Simulation summary

| crystal | space group | method | VB1–VB2 splitting [eV] |
|---|---|---|---|
| C10H12N4OS | P-1 | r2SCAN+rVV10 | 0.16 |